Calculated properties

crystal & space group & theory & remark & result \\
\hline
YLuO3 & P-3m1, No. 164 & SevenNet-0 (machine-learned potential) & - & Hill shear modulus 40.17 GPa; isotropic Young's modulus in the Voigt–Reuss–Hill (VRH) scheme 110.9 GPa; elastic stiffness coefficient c11 248.3 GPa; elastic stiffness coefficient c12 148.8 GPa; elastic stiffness coefficient c13 108.2 GPa; elastic stiffness coefficient c33 187.0 GPa \\
Ge2SSe & R-3m & LDA & - & Hill shear modulus 53.58 GPa; isotropic Young's modulus in the Voigt–Reuss–Hill (VRH) scheme 129.6 GPa; elastic stiffness coefficient c11 141.7 GPa; elastic stiffness coefficient c12 31.07 GPa; elastic stiffness coefficient c13 50.55 GPa; elastic stiffness coefficient c33 119.7 GPa \\
In3Al3P5As & Pmm2 & MACE-MPA-0 (machine-learned potential) & - & Hill shear modulus 36.70 GPa; isotropic Young's modulus in the Voigt–Reuss–Hill (VRH) scheme 95.75 GPa; isotropic Poisson ratio (VRH) 0.305; HV (empirical estimate) 5.541 GPa; polycrystalline longitudinal elastic wave velocity vl 5.865 km s⁻¹; aggregate shear-wave velocity VS 3.109 km s⁻¹ \\
MgHf11Si8 & P4/m, No. 83 & PET-OMat-S (machine-learned potential) & - & Hill shear modulus 91.79 GPa; isotropic Young's modulus in the Voigt–Reuss–Hill (VRH) scheme 224.9 GPa; elastic stiffness coefficient c11 264.4 GPa; elastic stiffness coefficient c12 59.13 GPa; elastic stiffness coefficient c13 92.66 GPa; elastic stiffness coefficient c33 210.0 GPa \\
Ru2RhNi & Pmmm, No. 47 & PET-OMat-S (machine-learned potential) & - & Hill shear modulus 137.9 GPa; isotropic Young's modulus in the Voigt–Reuss–Hill (VRH) scheme 350.7 GPa; isotropic Poisson ratio (VRH) 0.272; polycrystalline longitudinal elastic wave velocity vl 6.194 km s⁻¹; aggregate shear-wave velocity VS 3.469 km s⁻¹; θD^el 486.7 K \\
In3GaSe3S & P3m1, No. 156 & PET-OMat-S+D3(BJ) (machine-learned potential) & - & Hill shear modulus 15.46 GPa; isotropic Young's modulus in the Voigt–Reuss–Hill (VRH) scheme 39.47 GPa; elastic stiffness coefficient c11 71.53 GPa; elastic stiffness coefficient c12 23.27 GPa; elastic stiffness coefficient c13 12.04 GPa; elastic stiffness coefficient c33 41.07 GPa \\
MoPb2 & P6_222, No. 180 & PET-OMAD-S (machine-learned potential) & - & Hill shear modulus 39.28 GPa; isotropic Young's modulus in the Voigt–Reuss–Hill (VRH) scheme 104.3 GPa; elastic stiffness coefficient c11 138.1 GPa; elastic stiffness coefficient c12 65.17 GPa; elastic stiffness coefficient c13 83.84 GPa; elastic stiffness coefficient c33 190.4 GPa \\
Ge3Hf3N8 & R-3m, No. 166 & PBEsol & - & Hill shear modulus 117.5 GPa; isotropic Young's modulus in the Voigt–Reuss–Hill (VRH) scheme 298.5 GPa; elastic stiffness coefficient c11 388.9 GPa; elastic stiffness coefficient c12 127.0 GPa; elastic stiffness coefficient c13 125.2 GPa; elastic stiffness coefficient c33 417.8 GPa \\
MnNiCo2 & P4mm, No. 99 & PET-OMat-S (machine-learned potential) & - & Hill shear modulus 101.3 GPa; isotropic Young's modulus in the Voigt–Reuss–Hill (VRH) scheme 247.6 GPa \\
TaVCN & P3m1, No. 156 & PET-OMat-S (machine-learned potential) & - & Hill shear modulus 185.1 GPa; isotropic Young's modulus in the Voigt–Reuss–Hill (VRH) scheme 464.0 GPa; elastic stiffness coefficient c11 572.1 GPa; elastic stiffness coefficient c12 178.9 GPa; elastic stiffness coefficient c13 150.1 GPa; elastic stiffness coefficient c33 734.1 GPa \\
NbRe3S4Te4 & R3m, No. 160 & PET-MAD-S 1.6 (machine-learned potential) & - & Hill shear modulus 25.77 GPa; isotropic Young's modulus in the Voigt–Reuss–Hill (VRH) scheme 68.08 GPa; elastic stiffness coefficient c11 116.0 GPa; elastic stiffness coefficient c12 55.44 GPa; elastic stiffness coefficient c13 36.50 GPa; elastic stiffness coefficient c33 90.30 GPa \\
GeSi2 & P3m1, No. 156 & GFN1-xTB (tight binding) & - & Hill shear modulus 42.07 GPa; isotropic Young's modulus in the Voigt–Reuss–Hill (VRH) scheme 107.4 GPa; elastic stiffness coefficient c11 142.6 GPa; elastic stiffness coefficient c12 52.53 GPa; elastic stiffness coefficient c13 45.32 GPa; elastic stiffness coefficient c33 149.7 GPa \\
SnSiO4 & Cmmm, No. 65 & SevenNet-l3i5 (machine-learned potential) & - & Hill shear modulus 122.0 GPa; isotropic Young's modulus in the Voigt–Reuss–Hill (VRH) scheme 308.0 GPa \\
ScYGaN3 & P3m1 & PET-OMAD-S (machine-learned potential) & - & Hill shear modulus 71.75 GPa; isotropic Young's modulus in the Voigt–Reuss–Hill (VRH) scheme 190.8 GPa; elastic stiffness coefficient c11 333.0 GPa; elastic stiffness coefficient c12 138.7 GPa; elastic stiffness coefficient c13 92.95 GPa; elastic stiffness coefficient c33 364.9 GPa \\
Mg3CO & Cmme & MACE-MPA-0 (machine-learned potential) & - & Hill shear modulus 59.93 GPa; isotropic Young's modulus in the Voigt–Reuss–Hill (VRH) scheme 143.1 GPa \\
aurous oxide in the cuprite structure & - & PBEsol & - & Hill shear modulus 2.15 GPa; isotropic Young's modulus in the Voigt–Reuss–Hill (VRH) scheme 6.40 GPa; elastic stiffness coefficient c11 123.0 GPa; elastic stiffness coefficient c12 117.2 GPa; elastic stiffness coefficient c44 1.74 GPa; isotropic Poisson ratio (VRH) 0.491 \\
Sc3TiN4 & Pm-3m & RPBE & - & Hill shear modulus 162.0 GPa; isotropic Young's modulus in the Voigt–Reuss–Hill (VRH) scheme 384.1 GPa; elastic stiffness coefficient c11 404.6 GPa; elastic stiffness coefficient c12 103.3 GPa; elastic stiffness coefficient c44 170.0 GPa \\
barium ferroniobate & P4/mmm, No. 123 & PET-OMat-S (machine-learned potential) & - & Hill shear modulus 87.40 GPa; isotropic Young's modulus in the Voigt–Reuss–Hill (VRH) scheme 216.7 GPa; elastic stiffness coefficient c11 273.3 GPa; elastic stiffness coefficient c12 88.94 GPa; elastic stiffness coefficient c13 86.32 GPa; elastic stiffness coefficient c33 195.2 GPa \\
Ba2TiNbO6 & P4/mmm, No. 123 & MACE-MPA-0 (machine-learned potential) & - & Hill shear modulus 87.56 GPa; isotropic Young's modulus in the Voigt–Reuss–Hill (VRH) scheme 221.7 GPa; isotropic Poisson ratio (VRH) 0.266; polycrystalline longitudinal elastic wave velocity vl 6.679 km s⁻¹; aggregate shear-wave velocity VS 3.771 km s⁻¹; θD^el 520.7 K \\
Pb2TiRuO6 & P4/mmm, No. 123 & PET-OMat-S (machine-learned potential) & - & Hill shear modulus 69.77 GPa; isotropic Young's modulus in the Voigt–Reuss–Hill (VRH) scheme 183.8 GPa; elastic stiffness coefficient c11 255.0 GPa; elastic stiffness coefficient c12 135.1 GPa; elastic stiffness coefficient c13 113.6 GPa; elastic stiffness coefficient c33 270.9 GPa \\
NiAuZn2Ge2 & R3m, No. 160 & PET-OMat-S (machine-learned potential) & - & Hill shear modulus 18.39 GPa; isotropic Young's modulus in the Voigt–Reuss–Hill (VRH) scheme 51.72 GPa; elastic stiffness coefficient c11 116.2 GPa; elastic stiffness coefficient c12 77.30 GPa; elastic stiffness coefficient c13 78.96 GPa; elastic stiffness coefficient c33 122.8 GPa \\
In2PAs & P3m1 & PBEsol & - & Hill shear modulus 28.22 GPa; isotropic Young's modulus in the Voigt–Reuss–Hill (VRH) scheme 73.08 GPa; elastic stiffness coefficient c11 101.5 GPa; elastic stiffness coefficient c12 44.67 GPa; elastic stiffness coefficient c13 31.82 GPa; elastic stiffness coefficient c33 115.4 GPa \\
MgY2GeS6 & P-6m2 & PET-MAD-S 1.6 (machine-learned potential) & - & Hill shear modulus 13.79 GPa; isotropic Young's modulus in the Voigt–Reuss–Hill (VRH) scheme 38.54 GPa; elastic stiffness coefficient c11 86.44 GPa; elastic stiffness coefficient c12 67.66 GPa; elastic stiffness coefficient c13 47.26 GPa; elastic stiffness coefficient c33 74.68 GPa \\
TaNbC2 & P3m1, No. 156 & PBE & - & Hill shear modulus 104.7 GPa; isotropic Young's modulus in the Voigt–Reuss–Hill (VRH) scheme 274.8 GPa; energy measured from that of the P-6m2 ordering with an unlike-pair fraction of 33% -0.625 meV per atom \\
YZn3C2 & P6/mmm, No. 191 & PET-OMat-S (machine-learned potential) & - & Hill shear modulus 29.69 GPa; isotropic Young's modulus in the Voigt–Reuss–Hill (VRH) scheme 82.27 GPa; elastic stiffness coefficient c11 158.5 GPa; elastic stiffness coefficient c12 122.5 GPa; elastic stiffness coefficient c13 64.16 GPa; elastic stiffness coefficient c33 264.5 GPa \\
SnZnSSe & P4/mmm, No. 123 & PET-OMat-S (machine-learned potential) & - & Hill shear modulus 28.27 GPa; isotropic Young's modulus in the Voigt–Reuss–Hill (VRH) scheme 72.27 GPa; elastic stiffness coefficient c11 100.1 GPa; elastic stiffness coefficient c12 48.74 GPa; elastic stiffness coefficient c13 24.74 GPa; elastic stiffness coefficient c33 95.50 GPa \\
Hg4SeTe3 & R-3m, No. 166 & PET-OMAD-S (machine-learned potential) & - & Hill shear modulus 18.14 GPa; isotropic Young's modulus in the Voigt–Reuss–Hill (VRH) scheme 49.38 GPa; elastic stiffness coefficient c11 82.67 GPa; elastic stiffness coefficient c12 46.42 GPa; elastic stiffness coefficient c13 50.41 GPa; elastic stiffness coefficient c33 73.71 GPa \\
Y6ScInN8 & C2/m & PET-MAD-S 1.6 (machine-learned potential) & - & Hill shear modulus 109.7 GPa; isotropic Young's modulus in the Voigt–Reuss–Hill (VRH) scheme 266.5 GPa; isotropic Poisson ratio (VRH) 0.214; polycrystalline longitudinal elastic wave velocity vl 7.119 km s⁻¹; aggregate shear-wave velocity VS 4.292 km s⁻¹; θD^el 585.8 K \\
FeCoB & Ima2, No. 46 & PET-OMat-S (machine-learned potential) & - & Hill shear modulus 122.6 GPa; isotropic Young's modulus in the Voigt–Reuss–Hill (VRH) scheme 314.5 GPa; isotropic Poisson ratio (VRH) 0.283; polycrystalline longitudinal elastic wave velocity vl 7.187 km s⁻¹; aggregate shear-wave velocity VS 3.956 km s⁻¹; θD^el 634.1 K \\
BaBrI & P3m1, No. 156 & rev-vdW-DF2 & - & Hill shear modulus 5.09 GPa; isotropic Young's modulus in the Voigt–Reuss–Hill (VRH) scheme 13.39 GPa; elastic stiffness coefficient c11 28.21 GPa; elastic stiffness coefficient c12 10.28 GPa; elastic stiffness coefficient c13 9.32 GPa \\
Ti2HF & P-4m2 & MACE-MPA-0 (machine-learned potential) & doubtful: it relaxed to a cell whose proportions differ from the given one's by over 8% & Hill shear modulus 36.55 GPa; isotropic Young's modulus in the Voigt–Reuss–Hill (VRH) scheme 100.3 GPa; elastic stiffness coefficient c11 178.5 GPa; elastic stiffness coefficient c12 65.94 GPa; elastic stiffness coefficient c13 142.4 GPa; elastic stiffness coefficient c33 239.2 GPa \\
Ga2PAs & P3m1, No. 156 & PBEsol & - & Hill shear modulus 47.17 GPa; isotropic Young's modulus in the Voigt–Reuss–Hill (VRH) scheme 117.3 GPa; elastic stiffness coefficient c11 145.6 GPa; elastic stiffness coefficient c12 48.72 GPa; elastic stiffness coefficient c13 32.16 GPa \\